Calculated properties

With PBEsol+SOC, we obtain for SrFeCoSi2 (F222) an average DOS within approximately ±0.4 eV of the Fermi level of 0.617 states/eV per atom.